Computed values

At the r2SCAN level, an Os_{Ti} center in tetragonal Ti₂CN (I4₁/amd) (chemically ordered alloy) (remark: not checked against measurements) shows a solution energy (against bulk Os and bulk Ti) of 4.69 eV.

According to rev-vdW-DF2 on r2SCAN+rVV10 geometries, the reaction Si-C + HBr → Si-Br + H-C of one molecule with one Si-C bond in H-free amorphous silicon oxycarbide with 9 at.% C (Si₄₂C₁₀O₆₄ model) (cleavage of one 1.88 Å bond chosen for a low-lying transition state, between an attacked Si bonded to 2 O and 2 C and a leaving C bonded to 4 Si at 87°, 109° and 139° to the cleaved bond) (remark: not checked against measurements; the glass is a bond-switching model) has an energy of the molecule beside the bond before it reacts (relative to the free gas and the empty glass) of -0.44 eV.

At the PBEsol ΔSCF on r2SCAN+rVV10 geometries level, a surface Hf atom (bonded to 4 O and 2 F, and to Cl of the adsorbate; 3.3 Å below the adsorbate-free surface's top heavy atom) beside reacted SiCl4 (split into Cl3Si (on O) and Cl (on Hf)) on non-crystalline HfO₂ carrying 6.7 fluorine atoms per nm² of surface (0.84 nm⁻² coverage) (remark: its lab check passed, but had no case like this; one small patch, and a learned potential made the glass; the surface is metastable, as it has a lower form; other products may be lower; less sure for a transition metal in a compound) shows a core-level Hf 4f7/2 binding-energy shift (relative to the substrate's own line) of 0.55 eV.

According to r2SCAN, an O atom (bonded to 3 In; 3.11 Å from the defect) at an O vacancy with one H 2.8 Å away (charge -1; as H on metal; the missing O was bonded to 4 In; the metals nearest to the vacant site are In at 1.8 Å, In at 2.1 Å, In at 2.1 Å, In at 2.6 Å and In at 3.7 Å) in In₂O₃ in the amorphous state (remark: not checked against measurements; a learned potential made the glass; it may ionize in a larger cell; metals trap two of the electrons, and in HSE06 such forms are almost never as stable as charge +1; without the cell's charged background, about 0.2 eV higher per unit of positive charge; with the core hole its sign may differ) has an initial-state O 1s binding-energy shift (relative to its element's mean in the defect-free film) of -0.24 eV and an initial-state O 1s binding-energy shift (relative to the same atom without the defect) of 0.01 eV.

At the RPBE//r2SCAN+rVV10 level, the reaction Si2H6(g) → SiH3* + SiH3* (dissociative adsorption; SiH3 goes to the N atom and SiH3 to the Ga atom) at two bonded surface atoms (bare Ga and bare N) on pristine GaN(112̄0) (cell area 1.14 nm²) (remark: not checked against measurements) shows a reaction energy (from the separated reactants to the product) of -0.97 eV.

According to PBEsol on HSE06 geometries, the (N_{O}–V_{O}) defect complex in rutile germanium dioxide (charge 0, spin 1/2, about C2v symmetry, nucleus: O with 3 Ge at 1.87 to 1.93 Å, 1.87 Å from the atom with the most spin, mean of 4 alike) (remark: this charge is never the stable one) has an isotropic ¹⁷O hyperfine coupling a of -41.3 MHz, an axial ¹⁷O hyperfine coupling b (A∥ = a + 2b) of -4.90 MHz, a quadrupole coupling eQVzz/h of ¹⁷O of 7.47 MHz and a net spin on the atom (in its Voronoi cell) of 0.038 electrons.

According to r2SCAN, an Au_{Nb} center in hexagonal niobium nitride (NbN) (P6̄m2) (Δμ_i ≤ 0 and vacancy E_f ≥ 0 as the only bounds on the rich limits, no limits from other compounds) (remark: not checked against measurements) has a solution energy (Nb-rich, Au from bulk Au) of 5.69 eV and a solution energy (N-rich, Au from bulk Au) of 3.03 eV.

At the r2SCAN level, Si on the Ta site at the (112̄1) twin boundary in WC-type TaN (site of lowest segregation energy, one solute atom per 0.66 nm²) shows a shortest Si-N distance from the solute of 1.80 Å, a Bader charge of the Si solute of 1.16 e and a Voronoi volume of the Si solute of 12.1 Å³.

According to ωB97X-D3(BJ), gaseous SiF3(hmds)⁻ (doublet, anion of: (bis(trimethylsilyl)amino)trifluorosilane) (remark: the ion is at best metastable) has a highest Hirshfeld spin population on one F atom of 0.11 and a Hirshfeld spin population on the bis(trimethylsilyl)amido ligand of 0.11.

At the r2SCAN+rVV10 level, layered hexagonal Al₀.₆₇Sc₀.₃₃N (layers constrained to be planar) co-doped with 8.33% Hf on the cation sublattice and 8.33% C on the anion sublattice (fully relaxed, single Al₂₈Sc₁₆Hf₄C₄N₄₄ SQS) shows a mean Bader charge of Al of 2.50 e, a mean Bader charge of Sc of 1.87 e, a mean Bader charge of Hf of 2.27 e, a mean Bader charge of N of -2.24 e and a mean Bader charge of C of -2.62 e.

According to r2SCAN+rVV10, the etch step (*O)SiF3 + Cl(g) → *O• + SiClF3(g) (Cl• breaking the last Si-O back bond, from the Si side; once the site has reacted with 2 HF) on F-covered α-cristobalite SiO₂(101), 4.9 F per nm² (1.63 nm² supercell) has a zero-point correction to the activation barrier (from the adsorbed state) of -0.06 eV.

According to r2SCAN, a near-interface O vacancy with both H and F added, for a-SiO₂ on a-InGaZnO₄ (at a depth of 0.3 Å in amorphous SiO₂ from interface 1) (remark: one site in one model; a nearby site is lower; a lower state of another sort isn't counted; not checked against measurements) has a binding energy (positive if bound) relative to a free H atom and a free F atom (charge +2 before and after) of 9.16 eV, a binding energy (positive if bound) relative to a free H atom and a free F atom (Fermi level at the VBM of amorphous InGaZnO4) of 9.16 eV, a binding energy (positive if bound) relative to a free H atom and a free F atom (Fermi level at mid-gap of amorphous InGaZnO4) of 9.16 eV and a binding energy (positive if bound) relative to a free H atom and a free F atom (Fermi level at the CBM of amorphous InGaZnO4) of 9.16 eV.

At the binary-encounter-Bethe (BEB) theory on G0W0 levels//ωB97X-D3(BJ) level, gaseous NbCl5(NMe3) (name: pentachloro(trimethylamine)niobium) (remark: not checked against measurements) shows an electron-impact ionization rate coefficient (Maxwellian electrons, kT = 2 eV) of 6.6e-16 m³/s, an electron-impact ionization rate coefficient (Maxwellian electrons, kT = 3 eV) of 6.3e-15 m³/s, an electron-impact ionization rate coefficient (Maxwellian electrons, kT = 5 eV) of 4.4e-14 m³/s and an electron-impact ionization rate coefficient (Maxwellian electrons, kT = 10 eV) of 2.4e-13 m³/s.

According to RPBE//rev-vdW-DF2, the reaction Ni(tmeda)Cl2* + O* → Ni(CH3N(CH3)CH2CHN(CH3)CH3)Cl2* + OH* on Ni(111) (tmeda: tetramethylethylenediamine) (remark: this method puts whole depositions too far uphill) has a reaction energy (each species adsorbed separately) of 0.16 eV.

According to r2SCAN, an O atom (bonded to 3 In; 3.13 Å from the defect) at interstitial H (charge -1; as H on metal; nearest metals Ga at 1.6 Å, In at 2.8 Å, In at 3.1 Å, In at 3.3 Å and Ga at 3.3 Å) in amorphous oxide with a metal composition of In:Ga:Zn = 4:1:1 (remark: not checked against measurements; a learned potential made the glass; usually not the lowest form at this charge; without the cell's charged background, about 0.2 eV higher per unit of positive charge; with the core hole its sign may differ) has an initial-state O 1s binding-energy shift (relative to its element's mean in the defect-free film) of -0.57 eV and an initial-state O 1s binding-energy shift (relative to the same atom without the defect) of -0.01 eV.

According to harmonic transition-state theory on optB88-vdW//rev-vdW-DF2, the reaction CH3CH2OH* → CH2CH2OH* + H* on Ru(0001) precovered with 1.3 cod per nm² (1.59 nm² cell, cod: 1,5-cyclooctadiene) (remark: the same calculation in rev-vdW-DF2 missed its lab check on clean surfaces' barriers) has a log10 of the forward rate constant in s⁻¹ (200 °C) of 4.4, a log10 of the forward rate constant in s⁻¹ (300 °C) of 5.7, a log10 of the forward rate constant in s⁻¹ (400 °C) of 6.6 and a log10 of the backward rate constant in s⁻¹ (300 °C, per site at unit coverages) of 5.8.